Simulation summary

Q: What does LDA give for SnGeSSe (Pmn2_1, #31)?
A: The cell volume per atom is 22.4 Å³/atom.

Task: estimate the HISS result for chalcopyrite CdSiAs2 (I-42d) (+2% biaxial strain in the (100) plane) (remark: without LO-TO splitting).
Answer: top zone-centre optical mode 400 1/cm

Q: What does PBEsol give for Ca3SiO (Imma, #74)?
A: The formation energy is -1.55 eV/atom.

Q: What does PBEsol give for Nb3C2 (P4/mbm, #127) (on the lattice of Nb3B2) (remark: without LO-TO splitting)?
A: The top zone-centre optical mode is 514 1/cm.

Q: What does r2SCAN give for Mn4Mo (I4/m, #87) (remark: doubtful; without LO-TO splitting)?
A: The top zone-centre optical mode is 236 1/cm.

Task: estimate the HSE06 result for CoKO2 (P4/nmm, #129) (-2% biaxial strain in the (001) plane) (remark: not the ground state).
Answer: net magnetic moment μ 1.00 μB/atom

Task: estimate the r2SCAN+D3(BJ)-ATM result for Hf2Pt2GeSn (R3m).
Answer: minimum optical phonon frequency ω_min at the Γ point (imaginary modes negative) 76.29 1/cm, average high-frequency dielectric constant 15.11 and polarization-averaged long-wavelength refractive index 3.888

Q: What does HSE06 give for Cs4SiGeS6 (Cm) (at 2 GPa)?
A: The minimum optical phonon frequency ω_min at the Γ point (imaginary modes negative) is 27.33 1/cm.

Q: What does HSE06 give for K2SCl6 (Fm-3m)?
A: The calculated minimum direct band gap is 3.165 eV.

Q: What does OFR2 give for ZnPt2Rh (Cmmm, #65)?
A: The cell volume per atom is 14.2 Å³/atom.

Task: estimate the r2SCAN+SOC result for GaCaBa (P4/nmm, #129).
Answer: cell volume per atom 36.0 Å³/atom

Task: estimate the r2SCAN result for Cu2NiIr (Pmm2, #25).
Answer: DOS within ~0.2 eV of EF 1.135 states/eV per atom, ⟨vF⟩ 2.509 10⁵ m/s, directionally averaged bare plasma frequency 5.002 eV and ρ0λ averaged over transport directions 7.702 10⁻¹⁶ Ω m²